{"compound": "Ti2MnRh2AuAlGa", "space_group": "I212121", "method": "PET-OMat-S (machine-learned potential)", "V/N [Å³/atom]": 14.5}
{"compound": "VCr2Mn3", "space_group": "P4/mmm", "method": "DFT (PBEsol)", "V/N [Å³/atom]": 11.0}